## hexagonal TaMoS4 (P-6m2)
PBE+D3(BJ) results
bulk modulus K: 60 GPa